Calculated properties

1. zinc-blende BeS in F-43m, +2% biaxial strain in the (001) plane: vdW-DF3-opt2 energy relative to the unstrained cell 5.542 meV/atom, mean in-plane stress, positive in tension 3.205 GPa
2. tetragonal CaCuO2 in P4/mmm, shear strain of +5.4% between the [001] and [100] directions: MACE-MPA-0 (machine-learned potential) energy relative to the unstrained cell 4.491 meV/atom, shear stress 2.198 GPa
3. Ge3As2Sb in C2/m, +3% biaxial strain in the (001) plane, other dimensions held: rev-vdW-DF2 energy relative to the unstrained cell 14.58 meV/atom, mean in-plane stress, positive in tension 2.924 GPa
4. tetragonal ordered MgSe0.5S0.5 in P-4m2, -2% [100] uniaxial strain: PBEsol+D3(BJ) energy relative to the unstrained cell 1.449 meV/atom, uniaxial stress, positive in tension -0.942 GPa
5. cubic PtLi7 in Fm-3m, (001) plane strained biaxially by +3%: MACE-MPA-0 (machine-learned potential) energy relative to the unstrained cell 0.584 meV/atom, mean in-plane stress, positive in tension 0.099 GPa
6. N-diniobium pentoxide, +3% biaxial strain parallel to (100), zero out-of-plane strain: r2SCAN energy relative to the unstrained cell 28.65 meV/atom, mean in-plane stress, positive in tension 9.980 GPa
7. rhombohedral ordered Y2Hf0.5Zr1.5O7 in R-3m, (0001) plane strained biaxially by -1.5%: r2SCAN energy relative to the unstrained cell 6.564 meV/atom, mean in-plane stress, positive in tension -5.214 GPa
8. trigonal SiSb4Te7 in P-3m1, +2.4% biaxial strain parallel to (0001), zero out-of-plane strain: rev-vdW-DF2 energy relative to the unstrained cell 10.30 meV/atom, mean in-plane stress, positive in tension 2.112 GPa